First-principles data

| Formula | Case | Theory | Remark | Lattice constant a [Å] |
|---|---|---|---|---|
| magnesium and germanium co-doped zinc blende GaN, 4.17 at.% Mg and 4.17 at.% Ge on the cation sublattice | zero stress, one Ga44Mg2Ge2N48 special quasirandom structure (SQS) | PBEsol | not checked against measurements | 4.504 |